Computed values

## Pb4SSe2Te (R3m), external pressure of 4 GPa
HSE results
calculated smallest direct gap: 0.653 eV

## Bi2RbNaSe4 (C2)
PBEsol+D3(BJ) results
calculated smallest direct gap: 0.890 eV

## cadmium thioindate (CdIn2S4) (I-4), lattice fixed to that of CdGa2S4
HSE06@PBE results
calculated smallest direct gap: 2.362 eV
experiment: unstrained CdIn2S4 (Fd-3m): smallest direct gap = 2.5 eV (300 K, reflectivity)

## AlB5N6 (P3m1), +1.5% biaxial strain in the (0001) plane
GFN1-xTB (tight binding) results
calculated smallest direct gap: 1.213 eV